First-principles data

| Crystal | Case | Functional | Remark | Highest harmonic wavenumber of the defect's atoms, with the host held [cm-1] | Bader charge of that F [e] |
|---|---|---|---|---|---|
| F_O in a-InGaZnO4 (cooling rate 3 K/ps) | charge +1, as a fluoride ion, with F bonded to In at 2.23 Å, Zn at 2.24 Å, In at 2.30 Å | r²SCAN | a learned potential made the glass | 337 | -0.80 |